We ran ωB97M-V/SMD//B3LYP-D4 with 12 explicit outer waters on aqueous [Cd(C4H5O6)(H2O)6]⁺ (capped trigonal prismatic, singlet, ligand bound by 1 carboxyl O, protonated at alcohol O ×2 and carboxyl O; ligand, in any protonation state: L-tartrate) and found that its sum of IAO charges on the outer-shell water molecules is 0.45 e.

When aqueous [Ru(C5H7O2)(OH)3(H2O)] (octahedral, triplet, ligand bound by 2 carbonyl O; ligand, in any protonation state: acetylacetonate) is calculated with ωB97M-V/SMD//B3LYP-D4 with 12 explicit outer waters, the sum of IAO charges on the outer-shell water molecules is -0.08 e.

We ran ωB97M-V/SMD//B3LYP-D4 with 12 explicit outer waters on aqueous [Ce(H3SiO4)2(OH)(H2O)4] (capped trigonal prismatic, doublet, ligand bound by 2 O, protonated at O ×6; ligand, in any protonation state: silicate) and found that its sum of IAO charges on the outer-shell water molecules is 0.17 e.

We ran ωB97M-V/SMD//B3LYP-D4 with 12 explicit outer waters on [TiCl₄(OH)(H₂O)]²⁻ in aqueous solution (oct., spin mult. 2) and found that its sum of IAO charges on the outer-shell water molecules is -0.35 e.